Computed values

the Boltzmann equation for a metal (on r²SCAN's electron-phonon coupling, with PBEsol's spin-orbit correction) gives Ni2IrSn4 (space group R-3m) (spin-orbit: if heavy) an intrinsic (phonon-limited) resistivity ρ_e-ph at T = 300 K (r²SCAN plus SOC correction, if any) of 10.20 uOhm cm, an e-ph-limited resistivity at 300 K, minimised over current direction of 8.07 uOhm cm, an electrical resistivity anisotropy ratio (max/min) of 2.67, a conduction-electron mean free path at 300 K calculated with r2SCAN plus any correction for spin-orbit interaction of 13.1 nm, an electron transport relaxation time τ_tr at 300 K (Drude model, r2SCAN, incl. any SOC correction) of 16.0 fs and an electrical resistivity of a square nanowire 8 nm wide at 300 K (r2SCAN, with any SOC correction) of 19.7 uOhm cm.
r²SCAN+rVV10 gives CsKGa2O4 (space group Pbca) (temperature: 300) an isotope-pure κ_ph at T = 300 K, averaged over directions (BTE, r2SCAN) of 1.16 W m⁻¹ K⁻¹, a four-phonon contribution to the total scattering rate of heat-carrying phonons at 300 K (BTE, r2SCAN) of 19.9 % and a Λ at κ_cum/κ_L = 0.5 (r2SCAN phonon BTE, 300 K) of 11.4 nm.
r²SCAN gives Ra₃La(BO₃)₃ (space group R3̄) an average volume per atom of 16 Å³ per atom.
r²SCAN with the gap of HSE06, with independent particles gives DyBiSbAsSe6 (space group P21/m) an extinction coefficient k of the film at 365 nm of 2.60 and a film refractive index at 365 nm of 3.72.
r²SCAN gives V₂GaC MAX phase a mass density of 6.48 g/cc, an energy above the lowest-energy combination of other phases of -58 meV/atom, an E_coh of 5.54 eV/atom and a DOS(E_F) of 0.58 per eV per atom. When it is measured, the density is 6.39 g/cm³ (theoretical density from lattice parameters).
isotropic Eliashberg theory in r²SCAN predicts that CaZr2MoIn2 (space group P4/mmm) (spin-orbit: if heavy) has an isotropic Eliashberg T_c (r2SCAN, SOC-corrected where applicable) of 1.3 K.
r²SCAN gives LiBa₃CeMgCd₄As₇ (space group R3m) a r2SCAN-calculated ε_inf of 11.54.
r²SCAN gives Ir₅Si₃ (space group R3̄m) a logarithmic average phonon frequency ω_log in r2SCAN of 15.1 meV and a r2SCAN product λ⟨ω²⟩ of EPC constant and mean square phonon frequency of 136 meV².
r²SCAN+rVV10 predicts that LiBSe2 (space group P-4m2) (temperature: 300, grain: 20) has a lattice thermal conductivity along the c axis at 300 K (BTE, r2SCAN) of 15.35 W m⁻¹ K⁻¹.
r²SCAN+D4 gives ZnAs₂Cl₂ (space group R3̄m) a heat of formation of -0.8 eV/atom.
r²SCAN gives AgScO₂ (space group P6₃/mmc) a net magnetization of 0.0 μ_B/atom.
PET-OMAD, anharmonic (SCPH), static frequency at 300 K, on a structure that the potential relaxed and DFT didn't predicts that Ti₄N₃ (space group Cmmm) (temperature: 300) has a static frequency of the lowest-lying zone-centre optic mode at 300 K by SCPH with a machine-learning interatomic potential of 234 cm⁻¹.
HSE predicts that Rb₂ZnAlAs₂Br (space group I4̄m2) has a calculated energy band gap of 1.3 eV.
r²SCAN gives Li₄B₃C₅ (space group P6̄m2) a bulk modulus B of 172 GPa.
Boltzmann equation in PET-MAD, on a structure that the potential relaxed and DFT didn't predicts that Cs₇Pb₇AsO₁₂ (space group R3) (temperature: 300) has a MLIP-BTE average phonon linewidth normalized by frequency at 300 K of 8.13 %.
r²SCAN+D4 predicts that ordered Zr₀.₅Ti₀.₅Te₂ (space group P3̄m1) has a heat of formation of -0.9 eV/atom.